Within r2SCAN, NaBa2PuO6 (#225) is found to have a largest atomic magnetic moment of 1.14 μB, a magnetisation μ_0M of 0.00 T and an energy gain of the FM state over the most stable alternative spin configuration of -1 meV per magnetic atom.
Within r2SCAN+D3, BiCdS2Cl (#62) is found to have a calculated density of 5.93 g/cm3 and a formation energy with respect to competing phases of -30 meV per atom.
Within HSE06, K2LaIO6 (P-31c) is found to have a calculated smallest direct gap of 3.97 eV.
Rb2TlInS4 (#21) was studied in r2SCAN+rVV10, where its magnetic moment equals 0.0 μB/atom.
Within r2SCANh, tristrontium uranate (#14) is found to have a magnetic moment of 0.0 μB/atom.
TiV3 (#123) was studied in PBE, where its magnetic moment equals 0.0 μB/atom.
Ba3Hf2O7 (#139) was studied in DD-RSH-CAM with spin-orbit coupling, where its calculated DD-RSH-CAM minimum direct gap minus fundamental gap equals 0.10 eV.
Within r2SCAN, Li10Mn2O7 (#119) is found to have a calculated smallest direct gap of 2.11 eV.